Computed values

crystal	symmetry	method	net moment [μB/atom]
Li2BaSiTe4	I-42m	PBE	0.0
ZrBe2H	P-6m2	PBE	0.0